Calculated properties

rhombohedral Y₈Ge₃Se₄S in R3̄m was studied in r²SCAN, where its interband ε2 (0.5 eV) equals 6.6, its interband ε2 (0.75 eV) equals 1.7, its interband ε2 (1 eV) equals 3.2, its interband ε2 (1.25 eV) equals 5.5, its interband ε2 (1.5 eV) equals 7.2 and its interband ε2 (2 eV) equals 8.6.